Calculated properties

DFT (LDA) gives ScMg6Y (space group P4/mmm) a density of states within about 0.2 eV of the Fermi level of 0.949 states/eV per atom.